Simulation summary

Q: What does DFT (r2SCAN) give for O$_{19}$V$_{7}$Y (No. 186)?
A: The formation energy per atom is -2.61 eV atom⁻¹.

Task: estimate the DFT (r2SCAN) result for C$_{6}$Ge$_{4}$Hf$_{12}$PbTl (No. 174).
Answer: net magnetic moment μ 0.00 μ_B/atom

Q: What does r2SCAN+rVV10, against HSE06's band edges give for carbon-site boron in wurtzite silicon carbide?
A: The depth of the impurity acceptor level above the top of the valence band is 0.82 eV and the deepest defect level measured from the nearest band edge is 0.82 eV.

Task: estimate the r2SCAN+rVV10 result for K2TeSe2 (Cmc21).
Answer: cell volume per atom 31.3 Å3/atom

Task: estimate the DFT (r2SCAN) result for the (100) surface of Ge2SeS2 (P21/c).
Answer: ionization potential 6.07 eV

Q: What does hybrid DFT (HSE06) give for ordered Ga$_{0.5}$Al$_{0.5}$BO$_{3}$ (No. 15)?
A: The calculated electronic band gap is 6.06 eV.

Task: estimate the hybrid DFT (HSE06) result for Y8SiTe7Br2 (P-1).
Answer: calculated electronic band gap 0.00 eV

Q: What does r2SCANh give for Al$_{3}$BC (No. 194)?
A: The cell volume per atom is 12.0 Å3/atom.